compound, symmetry, case, method, remark, CBM depth below vacuum [eV], lab value
wurtzite BP, P63mc, "(10-10) surface, 11.0 Å film", DFT-r2SCAN, -, 4.42, -
KIBr2, "R-3m, rhombohedral", "(11-20) slab, 7.9 Å film", DFT-PBEsol, -, 3.84, -
Ba2SiO2S2, P21/m, "(010) surface, 6.1 Å film", DFT-HSE06, -, 1.22, -
LaY4As5, C2/m, "(100) surface, 11.9 Å film", DFT-HSE06, doubtful: this k-mesh is coarse for a metal, 3.81, -
CaMnCl4, -, 2D sheet, HISS, -, 2.49, -
SrHfP2, R3m, "(11-20) surface, 9.6 Å film", HISS, -, 3.26, -
Pb5CdSe6, "C2/m, monoclinic", "(010) slab, 12.8 Å film", DFT-HSE06, -, 3.37, -
Pb3S2Se, "Immm, orthorhombic", "(100) slab, 8.4 Å film", LAK, -, 3.09, -
ScIn2N3, "P3m1, trigonal", "(11-20) slab, 5.2 Å film", DFT-HSE06, -, 3.49, -
CaSn2S3, "I4/mmm, tetragonal", "(110) slab, 5.7 Å film", HSEsol, -, 2.45, -
YAgS2, "P3m1, trigonal", "(11-20) slab, 10.0 Å film", vdW-DF3-opt1, -, 3.15, -
ramsdellite TiO2, -, "(100) slab, 4.7 Å film", DFT-r2SCAN, -, 4.69, "TiO2 (rutile, P42/mnm): electron affinity 3.9 eV (approximate)"
ordered In0.5Ga0.5Te, "P3m1, trigonal", "2D sheet, 2 layers", HSE06+D3, doubtful, 3.78, -
FrScSe2, P63/mmc, "(11-20) surface, 10.0 Å film", vdW-DF2, -, 2.72, -
KClF6, "R-3, rhombohedral", "(11-20) slab, 11.2 Å film", PBEsol+D3(BJ), -, 5.05, -
RbMgIrCl6, P312, "(11-20) surface, 12.5 Å film", HSEsol+SOC, -, 4.65, -